First-principles data

crystal  space group  theory  reflectance (450 nm) [%]  reflectance (550 nm) [%]  reflectance (633 nm) [%]  reflectance (650 nm) [%]
Cd1 Ti1  #129  r²SCAN  52  61  56  57
B2 Ni2 Y1  #15  r²SCAN  44  52  51  52
La3Ru8B6  Fmmm  r²SCAN  45  42  45  47
Eu3 Pd2  #148  r²SCAN  46  50  53  54
Ag1 Ca1 Ge1 Ni1  #129  r²SCAN  46  55  59  59
La2 Rh2 Sn3  #12  r²SCAN  47  51  51  51
La1 Ni1 Sb1  #194  r²SCAN  35  42  46  47
Ba4 Pt1 Zn3  #25  r²SCAN  35  54  59  59
La4AgZn3  P4/mmm  r²SCAN  61  59  59  59
As1 C3 Ti4  #194  r²SCAN  47  47  49  50
C1 Ge1 Sc2 Y1  #123  r²SCAN  41  43  44  44
Au2 Ba1 Ga1 Sn1  #129  r²SCAN  56  62  63  63